- Au4AgSn (C2/m): r²SCAN volume 18.4 Å³/atom
- Li3ClI2 (Imm2): HSE volume 28.3 Å³/atom
- Nb5Pd2 (I4/mmm): PET-OMat-S (machine-learned potential) volume 17.5 Å³/atom
- HfIrSb (P-42m): HSE volume 21.2 Å³/atom